Formula & Symmetry & System & Method & Remark & Harmonic mean of the directional hole effective masses [m0] \\
\hline
C7H4Cl2O & P21 & -1.5% biaxial strain in the (001) plane & HISS & doubtful & 2.530 \\